{"formula": "Pbcn-phase HfO2 with Ba and W substituting 6.25% and 6.25% of the cations, respectively", "case": "zero stress, one Hf28Ba2W2O64 special quasirandom structure (SQS)", "xc": "r²SCAN", "remark": "not checked against measurements", "smallest pseudocubic lattice constant [Å]": 4.958, "middle pseudocubic lattice parameter [Å]": 5.225, "longest pseudocubic lattice parameter [Å]": 5.750}
{"formula": "m-Hf0.5Zr0.5O2 in P21/c with Se replacing anions on 1.56% of anion sites", "case": "zero stress, one Hf16Zr16O63Se special quasirandom structure (SQS)", "xc": "r2SCAN+rVV10", "remark": "not checked against measurements", "smallest pseudocubic lattice constant [Å]": 5.122, "middle pseudocubic lattice parameter [Å]": 5.246, "longest pseudocubic lattice parameter [Å]": 5.247}
{"formula": "polar Pca2₁ ZrO2 containing Sr on 6.25% of cation sites together with compensating O-site vacancies on 3.12% of O sites", "case": "epitaxially strained to the (111) plane of the polar phase at -2% biaxial strain, in its own lowest-energy orientation, single Zr30Sr2O62 SQS", "xc": "r²SCAN", "remark": "not checked against measurements", "smallest pseudocubic lattice constant [Å]": 5.055, "middle pseudocubic lattice parameter [Å]": 5.129, "longest pseudocubic lattice parameter [Å]": 5.268}
{"formula": "Ce-alloyed polar Pca2₁ Hf0.5Zr0.5O2 with Ce on 12.5% of cation sites", "case": "epitaxially strained to the (111) plane of the polar phase at +2% biaxial strain, in its own lowest-energy orientation, single Hf14Zr14Ce4O64 SQS", "xc": "r²SCAN", "remark": "not checked against measurements", "smallest pseudocubic lattice constant [Å]": 5.150, "middle pseudocubic lattice parameter [Å]": 5.172, "longest pseudocubic lattice parameter [Å]": 5.351}
{"formula": "Ti-alloyed polar Pca2₁ Hf0.5Zr0.5O2 with Ti on 12.5% of cation sites", "case": "epitaxially strained to the (001) plane of the polar phase at 0% biaxial strain, in its own lowest-energy orientation, single Hf14Zr14Ti4O64 SQS", "xc": "r²SCAN", "remark": "not checked against measurements", "smallest pseudocubic lattice constant [Å]": 5.009, "middle pseudocubic lattice parameter [Å]": 5.055, "longest pseudocubic lattice parameter [Å]": 5.266}